Calculated properties

Al11NbCa in C2/m; DFT-r2SCAN; mean atoms-in-molecules (AIM) basin volume for Ca 14.1 Å³; mean atoms-in-molecules (AIM) basin volume for Nb 22.4 Å³; mean atoms-in-molecules (AIM) basin volume for Al 17.6 Å³
PbTl2Ca3 in Cmmm; DFT-r2SCAN; mean atoms-in-molecules (AIM) basin volume for Ca 15.7 Å³; mean atoms-in-molecules (AIM) basin volume for Tl 41.2 Å³; mean atoms-in-molecules (AIM) basin volume for Pb 45.2 Å³
PtRhP in Pcca; DFT-r2SCAN; mean atoms-in-molecules (AIM) basin volume for Rh 15.1 Å³; mean atoms-in-molecules (AIM) basin volume for Pt 17.4 Å³; mean atoms-in-molecules (AIM) basin volume for P 11.5 Å³
AuCaSr in Pnma; DFT-r2SCAN; mean atoms-in-molecules (AIM) basin volume for Sr 23.8 Å³; mean atoms-in-molecules (AIM) basin volume for Ca 17.6 Å³; mean atoms-in-molecules (AIM) basin volume for Au 53.3 Å³
chalcopyrite GaAlAs2 in I-42d; DFT-r2SCAN; mean atoms-in-molecules (AIM) basin volume for Ga 16.5 Å³; mean atoms-in-molecules (AIM) basin volume for Al 7.4 Å³; mean atoms-in-molecules (AIM) basin volume for As 33.7 Å³
TaBaO3 in Pm-3m; DFT-r2SCAN; mean atoms-in-molecules (AIM) basin volume for Ba 21.1 Å³; mean atoms-in-molecules (AIM) basin volume for Ta 10.1 Å³; mean atoms-in-molecules (AIM) basin volume for O 12.4 Å³
Np3NaK4O8 in R-3m; r2SCAN+U; mean atoms-in-molecules (AIM) basin volume for K 19.2 Å³; mean atoms-in-molecules (AIM) basin volume for Na 8.6 Å³; mean atoms-in-molecules (AIM) basin volume for Np 17.8 Å³; mean atoms-in-molecules (AIM) basin volume for O 16.4 Å³
Bi3Sn2La in Pmc21; r2SCAN+rVV10; mean atoms-in-molecules (AIM) basin volume for La 24.1 Å³; mean atoms-in-molecules (AIM) basin volume for Sn 29.7 Å³; mean atoms-in-molecules (AIM) basin volume for Bi 37.1 Å³
Sn4Cu4Er3 in C2/m; DFT-r2SCAN; mean atoms-in-molecules (AIM) basin volume for Er 16.9 Å³; mean atoms-in-molecules (AIM) basin volume for Cu 16.1 Å³; mean atoms-in-molecules (AIM) basin volume for Sn 26.5 Å³
FeMnNiS3 in P21/m; r2SCAN+rVV10; mean atoms-in-molecules (AIM) basin volume for Ni 11.1 Å³; mean atoms-in-molecules (AIM) basin volume for Mn 10.4 Å³; mean atoms-in-molecules (AIM) basin volume for Fe 11.2 Å³; mean atoms-in-molecules (AIM) basin volume for S 23.7 Å³
Bi2YLi3S6 in C2/m; DFT-r2SCAN; mean atoms-in-molecules (AIM) basin volume for Li 4.0 Å³; mean atoms-in-molecules (AIM) basin volume for Y 14.4 Å³; mean atoms-in-molecules (AIM) basin volume for Bi 21.0 Å³; mean atoms-in-molecules (AIM) basin volume for S 31.0 Å³
OsCaRaO6 in P312; DFT-r2SCAN; mean atoms-in-molecules (AIM) basin volume for Ra 30.8 Å³; mean atoms-in-molecules (AIM) basin volume for Ca 11.9 Å³; mean atoms-in-molecules (AIM) basin volume for Os 8.9 Å³; mean atoms-in-molecules (AIM) basin volume for O 16.8 Å³
Ni2ZnSbO6 in R3; r2SCAN+U; mean atoms-in-molecules (AIM) basin volume for Zn 9.1 Å³; mean atoms-in-molecules (AIM) basin volume for Ni 8.2 Å³; mean atoms-in-molecules (AIM) basin volume for Sb 9.2 Å³; mean atoms-in-molecules (AIM) basin volume for O 11.5 Å³
SrYMg2 in P4/mmm; DFT-r2SCAN; mean atoms-in-molecules (AIM) basin volume for Sr 24.9 Å³; mean atoms-in-molecules (AIM) basin volume for Y 26.2 Å³; mean atoms-in-molecules (AIM) basin volume for Mg 38.4 Å³
NbTiAs in Pnma; DFT-r2SCAN; mean atoms-in-molecules (AIM) basin volume for Ti 11.7 Å³; mean atoms-in-molecules (AIM) basin volume for Nb 16.9 Å³; mean atoms-in-molecules (AIM) basin volume for As 21.4 Å³
CuNi14Ti in P4/mmm; DFT-r2SCAN; mean atoms-in-molecules (AIM) basin volume for Ti 8.7 Å³; mean atoms-in-molecules (AIM) basin volume for Ni 11.0 Å³; mean atoms-in-molecules (AIM) basin volume for Cu 10.5 Å³
RbAgN2O6 in P21/c; DFT-r2SCAN; mean atoms-in-molecules (AIM) basin volume for Rb 25.4 Å³; mean atoms-in-molecules (AIM) basin volume for Ag 19.4 Å³; mean atoms-in-molecules (AIM) basin volume for N 5.5 Å³; mean atoms-in-molecules (AIM) basin volume for O 14.5 Å³
CdSb2F8 in C2/m; r2SCAN+rVV10; mean atoms-in-molecules (AIM) basin volume for Cd 14.4 Å³; mean atoms-in-molecules (AIM) basin volume for Sb 17.8 Å³; mean atoms-in-molecules (AIM) basin volume for F 14.6 Å³
In2BiTeO8 in Cmmm; DFT-r2SCAN; mean atoms-in-molecules (AIM) basin volume for Bi 15.8 Å³; mean atoms-in-molecules (AIM) basin volume for In 11.7 Å³; mean atoms-in-molecules (AIM) basin volume for Te 8.7 Å³; mean atoms-in-molecules (AIM) basin volume for O 13.7 Å³
Rh3ScLa2Ge4 in P-4m2; DFT-r2SCAN; mean atoms-in-molecules (AIM) basin volume for La 21.6 Å³; mean atoms-in-molecules (AIM) basin volume for Sc 11.6 Å³; mean atoms-in-molecules (AIM) basin volume for Rh 21.6 Å³; mean atoms-in-molecules (AIM) basin volume for Ge 19.5 Å³
Ga4Pt3NiSr2 in P-4m2; DFT-r2SCAN; mean atoms-in-molecules (AIM) basin volume for Sr 17.7 Å³; mean atoms-in-molecules (AIM) basin volume for Ni 16.6 Å³; mean atoms-in-molecules (AIM) basin volume for Pt 26.5 Å³; mean atoms-in-molecules (AIM) basin volume for Ga 15.4 Å³
AlGaMgSc in Pmmm; DFT-r2SCAN; mean atoms-in-molecules (AIM) basin volume for Sc 12.5 Å³; mean atoms-in-molecules (AIM) basin volume for Mg 6.5 Å³; mean atoms-in-molecules (AIM) basin volume for Ga 28.2 Å³; mean atoms-in-molecules (AIM) basin volume for Al 25.6 Å³
Gd2TiMoO8 in I-4; DFT-r2SCAN; mean atoms-in-molecules (AIM) basin volume for Gd 13.8 Å³; mean atoms-in-molecules (AIM) basin volume for Ti 7.7 Å³; mean atoms-in-molecules (AIM) basin volume for Mo 9.4 Å³; mean atoms-in-molecules (AIM) basin volume for O 13.2 Å³
KInHfTe3 in P21/m; r2SCAN+rVV10; mean atoms-in-molecules (AIM) basin volume for K 23.0 Å³; mean atoms-in-molecules (AIM) basin volume for In 31.1 Å³; mean atoms-in-molecules (AIM) basin volume for Hf 15.5 Å³; mean atoms-in-molecules (AIM) basin volume for Te 43.6 Å³